Formula, Symmetry, System, Theory, Remark, Result
TaMn2Ga, P4/mmm, -, WC, -, density of states N(E) averaged over approximately E_F ± 0.2 eV 0.651 states/eV per atom; average electron speed at the Fermi level 2.536 10⁵ m/s; near-E_F spin polarization -64.39 %; largest on-site spin moment 1.242 μ_B
IrRh7, Fm-3m, -, PET-MAD-S 1.6 (machine-learned potential), -, heat of formation 0.0 eV atom⁻¹
Cs2TlRhF6, Fm-3m, -, PET-MAD-S 1.6 (machine-learned potential), -, atomic volume 20 Å³ per atom
C12H12Cl4N2Ni, P-1, lattice fixed to that of C12H12Cl4N2Pd, HISS, -, calculated E_g (direct) 3.016 eV
GaSCl, Amm2, (001) in-plane biaxial strain of -0.75%, LDA, doubtful: it relaxed to a cell whose proportions differ from the given one's by over 8%, calculated E_g (direct) 2.004 eV
Hf2TaSe6, R-3, (0001) in-plane biaxial strain of +0.8%, rev-vdW-DF2, -, atomic volume 24 Å³ per atom
NbCr3Al2C2, P3m1, -, HSEsol+SOC, -, calculated electronic band gap 0.0 eV
SrHgGeSe4, Ama2, 1 GPa, r2SCAN, -, first-shell Sr bond distance (max.) 3.296 Å; relative volume change -2.840 %
YNaSn2S4, P2/m, -, PBEsol, -, heat of formation -1.1 eV atom⁻¹
MnRu2Co3, C2/m, -, r2SCAN, -, density of states N(E) averaged over approximately E_F ± 0.2 eV 0.837 states/eV per atom; near-E_F spin polarization 5.08 %; largest on-site spin moment 3.642 μ_B
α-Al4SiC4, -, 3 GPa, GLLB-SC, -, average electron effective mass 0.35 m_e
C16H4I4P4, P-1, at 1.5 GPa, rVV10, -, atomic volume 16 Å³ per atom
ZrP2O6H2, P-3m1, -1.6% biaxial strain in the (0001) plane, r2SCAN, -, calculated electronic band gap 5.1 eV
LaPd2Al2, P4/nmm, -, rev-vdW-DF2, doubtful: it includes the strain energy of another functional's geometry, heat of formation -0.9 eV atom⁻¹
BaBi2Al2O7, R32, -, SevenNet-0 (machine-learned potential), -, lowest optical-branch frequency at the BZ center (negative for an imaginary mode) -43.55 cm^-1
Al3Sc2In2N7, I4/mmm, "+1.5% biaxial strain in (001), no Poisson relaxation", PBEsol, -, directional harmonic mean hole mass ⟨1/m_h*⟩⁻¹ 0.569 m_e; strain energy per atom 6.403 meV/atom; average in-plane stress (tensile positive) 6.479 GPa